First-principles data

rigid-ion Morse (force field) predicts that Sn3GeO8 (Immm) has an enthalpy of mixing ΔH_mix from the P42/mnm end members SnO₂ and GeO₂ of 29.19 meV per atom.